Simulation summary

We ran PBEsol ΔSCF on r2SCAN+rVV10 geometries on an O atom (bonded to H and C; donating an H bond to O) of intact adsorbed acetic acid on hydroxylated (001) face of monoclinic-phase HfO₂ bearing 7.6 bridging OH groups per square nanometer (θ = 0.95 nm⁻²) (remark: its lab check passed, but had no case like this; at best metastable, as a reacted form is lower) and found that its O 1s BE (vs. E_vac of the adsorbate-free surface, one-point calibration to experiment) is 538.88 eV and its XPS chemical shift of O 1s from the substrate component is 3.48 eV.
We ran LAK on r2SCAN geometries on an O atom (neighbours Ga at 1.82 Å (which has 4 O), In at 2.11 Å (5 O), In at 2.18 Å (5 O); 3.09 Å from the defect) at an O vacancy (charge 0; the missing O was bonded to 2 In and 1 Ga; nearest metals Zn at 1.5 Å, Ga at 1.8 Å, In at 2.2 Å, In at 2.4 Å and In at 3.7 Å) in amorphous In-Ga-Zn oxide (In:Ga:Zn = 1:2:1) (remark: such values missed their lab check; a learned potential made the glass) and found that its ¹⁷O quadrupole coupling constant (C_Q) is 5.93 MHz and its η (EFG) is 0.36.
We ran HSE06 on Pt substituting for Si in zircon-type hafnium(IV) silicate (Δμi = 0 for all elements, relative to the elemental phases) (remark: a hybrid suits this metal reservoir poorly; not checked against measurements) and found that its E_form (EF at midgap) is 10.74 eV, its favoured charge state with the Fermi energy at the middle of the band gap is -1 e, its formation energy at the VBM for charge state +2 is 9.01 eV, its formation energy at the VBM for charge state +1 is 9.60 eV, its formation energy at the VBM for charge state 0 is 11.14 eV and its formation energy at the VBM for charge state -1 is 14.37 eV.
When an N vacancy near the interface of Si₃N₄ deposited on the polar faces of GaN (2.2 Å into amorphous Si₃N₄ from interface 2 (N face, (000-1), of GaN), site bonded to 3 Si) is calculated with HSE06 (remark: one site in one model), the total spin moment in charge state +1 is 0.00 Bohr magnetons and the d(Si–Si), shortest across the vacancy in the +1 charge state is 2.63 Å.
We ran RPBE on r2SCAN geometries on Ag substituting for Si in niobium disilicide (NbSi₂) (#180) (element-rich limits at μi = μi(pure element) or where a vacancy formation energy reaches zero, other compounds neglected) (remark: not checked against measurements) and found that its solution energy of Ag under Nb-rich conditions, relative to bulk Ag is 1.35 eV and its solution energy of Ag under Si-rich conditions, relative to bulk Ag is 2.14 eV.
We ran HSE06 on a P vacancy near the interface of HfO₂ on InP(001) with In surface termination (2.0 Å into the InP from interface 2, the lower cation-terminated (001) face of InP against HfO2, at a site bonded to 4 In) (remark: one site in one model; the defect moves or rebonds away from this site) and found that its total spin moment in charge state -3 is 0.00 Bohr magnetons and its d(In–In), shortest across the vacancy in the -3 charge state is 2.78 Å.
We ran rev-vdW-DF2 on the band of the Hf-O stretch of OH bonded to Hf (one mode per cell) at the reacting site after the step O-HfCl3* + H2O → O-HfCl2(OH)* + HCl (earlier: HfCl4 binds at O-H and loses Cl as HCl) on (101) surface of α-cristobalite SiO₂ with 4.9 Q³ silanols/nm² (cell area 1.6 nm²) (remark: not checked against measurements; the product may have lower forms; less sure, as it couples to atoms that were held) and found that its IR intensity per cell with the field normal to the surface is 0.4 km/mol.
When H interstitial close to the Ge(001)/HfO₂ interface (5.3 Å deep on the Ge side of interface 2, lower Ge(001)/HfO₂, 2 Ge bonds at q = +1, 1 Ge bonds at q = -1) is calculated with r2SCAN (remark: one site in one model; its depth differs with its charge; the same calculation in HSE06 missed its lab check), the U_eff = E(q+1) + E(q−1) − 2E(q) at q = 0 is -0.15 eV.
When Al substituting for In neighboring N substituting for O in bixbyite diindium trioxide (charge state +2, C1 symmetry) is calculated with RPBE at r2SCAN's lattice, the length of the defect's N-O bond is 1.386 Å and the mean Al–O distance (defect Al to 2 O neighbours) is 1.875 Å.
We ran r2SCAN on an O atom (bonded to 1 In, 1 Ga and 2 Zn; 3.62 Å from the defect) at interstitial H (charge -1; as H on metal; nearest metals Ga at 1.6 Å, Zn at 1.8 Å, Ga at 3.1 Å, In at 3.2 Å and Ga at 3.3 Å) in amorphous InGaZnO_x (In/Ga/Zn molar ratio 1/3/2) (remark: not checked against measurements; a learned potential made the glass; usually not the lowest form at this charge; without the cell's charged background, about 0.2 eV higher per unit of positive charge; with the core hole its sign may differ) and found that its initial-state O 1s binding energy relative to the average for oxygen in the defect-free film is -0.34 eV and its O 1s BE shift (initial state only, same atom, defective minus pristine) is -0.29 eV.
We ran r2SCAN on a Zn atom (bonded to 4 O; 2.40 Å from the defect) at interstitial H (charge -1; as a hydroxyl; nearest metals Zn at 2.3 Å, Zn at 2.4 Å, Ga at 2.6 Å, Zn at 2.9 Å and Ga at 2.9 Å) in non-crystalline Ga-Zn oxide of metal composition Ga:Zn = 1:1 (remark: not checked against measurements; a learned potential made the glass; metals trap two of the electrons; includes a lasting rearrangement of the glass; without the cell's charged background, about 0.2 eV higher per unit of positive charge; with the core hole its sign may differ) and found that its initial-state Zn 1s binding energy relative to the average for zinc in the defect-free film is -0.03 eV and its Zn 1s BE shift (initial state only, same atom, defective minus pristine) is 0.08 eV.
When Al(N(CH3)2)(dmap) adsorbed on Al/Cu-terminated η2-CuAl(001) (axes b < c < a) (dmap: 1-dimethylamino-2-propoxide) is calculated with rev-vdW-DF2 (remark: this method missed its lab check), the formation energy relative to Al(s), CH₄(g), H₂O(g), NH₃(g) and H₂(g) is 2.38 eV.
When a self-supporting (101)-cut sheet of tetragonal anatase (I41/amd) TiO₂ made up of 4 layers of cations (2×1 lateral cell, per face 1 × 3 O taken out and 1 × 2 N put in their place, per 39 Å² cell) is calculated with r2SCAN+rVV10 (remark: not checked against measurements; the k-mesh can miss a band edge), the energy from the valence band maximum to the vacuum level (average of both surfaces) is 6.34 eV, the E_vac − E_CBM averaged over both faces is 3.97 eV and the calculated VBM–CBM gap (counting any surface states) is 2.38 eV.
When one impact of a neutral 25 eV Ar atom on Si(100)-(2×1), with one Cl on each dimer atom, after 3.4 exchanges per nm² of Cl for F (incident along the normal, aimed at a point 0.1 Å from the highest Si atom, on a line that passes 0.58 Å from F 1.5 Å above the top and 0.10 Å from Si at the top, slab at 0 K) is calculated with r2SCAN (remark: not checked against measurements; one trajectory, not a mean), the energy of the relaxed post-impact slab and all outgoing species at rest, relative to the initial slab plus the isolated projectile is 3.32 eV.
We ran r2SCAN-D4/SMD//B3LYP-D4 on the aqueous cleavage of the Si-O bond of Si(OH)2F-OSiH3 (a cluster model of SiO2) by HF (6 further explicit waters, etchant at 1 mol/L, associative path) (remark: this method missed its lab check; the change with temperature is unreliable) and found that its common logarithm of the transition-state theory (TST) rate per bond per second in 1 molar etchant at 80 °C is 6.5.
When a C atom (in C4H13N2Si; bonded to 3 H and N; one of 4 alike) of the adsorbed product of the step O-H* + SiH(NMe2)3 → O-SiH(NMe2)2* + HNMe2 on hydroxylated wurtzite ZnO(10-10) (OH_t 3.0 nm⁻², OH_br 3.0 nm⁻², H₂O 3.0 nm⁻²) (θ = 0.75 nm⁻²) is calculated with PBEsol ΔSCF on r2SCAN+rVV10 geometries (remark: its lab check passed, but had no case like this; the product may have lower forms), the C 1s BE (vs. E_vac of the adsorbate-free surface, one-point calibration to experiment) is 290.30 eV.
When Al(CH₃)₂Cl + CH₃C(O)OH → Al(CH₃C(O)O)(CH₃)₂ + HCl (protonolysis, gas phase) is calculated with transition-state theory with Eckart tunneling on r2SCAN-D4//ωB97X-D3(BJ) (remark: the same calculation in ωB97M-V missed its lab check on rates; overstated, as the saddle lies below the reactants), the common logarithm of the high-pressure limiting rate coefficient in cm³ molecule⁻¹ s⁻¹ at 100 °C is -11.7, the common logarithm of the high-pressure limiting rate coefficient in cm³ molecule⁻¹ s⁻¹ at 200 °C is -12.3, the common logarithm of the high-pressure limiting rate coefficient in cm³ molecule⁻¹ s⁻¹ at 300 °C is -12.6 and the common logarithm of the high-pressure limiting rate coefficient in cm³ molecule⁻¹ s⁻¹ at 400 °C is -12.8.
When missing oxygen atom in amorphous In-Mg-Zn oxide with In, Mg and Zn in the atomic ratio 3:1:2 (site-averaged, EF at the CBM, relative to ½O₂) is calculated with DD-PBE0 (remark: a learned potential made the glass; not checked against measurements; some of its traps are shallow in r2SCAN, and may ionise in a larger cell), the defect formation energy, q = 0 is 3.23 eV.
We ran r2SCAN on an O atom (bonded to 3 In and 1 Zn; 2.88 Å from the defect) at an O vacancy holding one H (charge -1; as H on metal; the missing O was bonded to 4 In; nearest metals In at 1.7 Å, In at 1.9 Å, In at 2.6 Å, In at 2.6 Å and In at 4.0 Å) in amorphous InGaZnO_x (In/Ga/Zn molar ratio 10/1/1) (remark: not checked against measurements; a learned potential made the glass; it may ionize in a larger cell; metals trap two of the electrons, and in HSE06 such forms are almost never as stable as charge +1; without the cell's charged background, about 0.2 eV higher per unit of positive charge; with the core hole its sign may differ) and found that its initial-state O 1s binding energy relative to the average for oxygen in the defect-free film is 0.21 eV and its O 1s BE shift (initial state only, same atom, defective minus pristine) is -0.09 eV.
When the gas-phase TS for protolytic formation of Al(C₂H₅)(NH₂)₂ from Al(C₂H₅)₂(NH₂) and NH₃ with release of C₂H₆ (on the singlet surface) is calculated with ωB97X-D3(BJ), the absolute value of the imaginary frequency is 1505 1/cm, the aluminum–hydrogen interatomic distance for the additional bond joining the reactants is 1.80 Å, the Mayer bond order (MBO) of the additional Al–H bond linking the reactants is 0.17 and the Hirshfeld charge of the first reactant fragment is -0.04 e.
We ran ωB97M-V//r2SCAN+rVV10 on the etch reaction 1/2 Al2O3(s) + 3 iPrOH(g) → Al(OiPr)3(g) + 1.5 H2O(g) of crystalline Al₂O₃ (R-3c) (remark: only r2SCAN+rVV10 has a lab check's verdict) and found that its total reaction energy per atom removed is 2.38 eV.
We ran r2SCAN on an O atom (bonded to 2 In and 2 Zn; 2.48 Å from the defect) at interstitial H (charge -1; as H on metal; nearest metals In at 1.8 Å, Zn at 1.9 Å, In at 2.8 Å, Zn at 2.9 Å and In at 2.9 Å) in non-crystalline In-Zn oxide of metal composition In:Zn = 5:1 (remark: such values missed their lab check; a learned potential made the glass; usually not the lowest form at this charge) and found that its ¹⁷O quadrupole coupling constant (C_Q) is 2.54 MHz and its η (EFG) is 0.89.
We ran HSE06 on a P-on-Ga antisite defect in gallium monophosphide (GaP) (charge +1, spin 1/2, about C3v symmetry, nucleus: Ga with 4 P at 2.34 to 2.36 Å, 2.34 Å from the atom with the most spin, mean of 3 alike) (remark: the isotropic part lacks core polarization) and found that its Fermi contact term for ⁶⁹Ga is -33.1 MHz and its Ga-69 dipolar hyperfine constant A_dip (A∥ = A_iso + 2A_dip) is 1.64 MHz.
When a Ge atom (bonded to 2 Si at 2.35 Å, 1 P at 2.35 Å and 1 Ge at 2.45 Å; bonded to the added P; 1.8 Å into the Si0.75Ge0.25 from the Si0.75Ge0.25/SiO2 interface at the channel's lower face) at a Si dangling bond (backed by two Ge and one Si) with P in place of the Si (charge 0; 0.5 Å into the Si0.75Ge0.25 from the Si0.75Ge0.25/SiO2 interface at the channel's lower face) in a stack of HfO2/SiO2 on Si0.75Ge0.25(001) strained to Si is calculated with PBEsol ΔSCF on HSE06 geometries (remark: atoms' shifts narrowly missed their lab check; one small model of the interface; the alloy is an ordered stand-in), the Ge 2p CLS vs. the mean BE in the defect-free Si₀.₇₅Ge₀.₂₅ interior is 0.09 eV, the initial-state component of the Ge 2p binding-energy shift, referenced to the average peak position inside the pristine Si₀.₇₅Ge₀.₂₅ is 0.04 eV and the final-state contribution to the Ge 2p binding-energy shift relative to the mean line inside defect-free Si₀.₇₅Ge₀.₂₅ is 0.05 eV.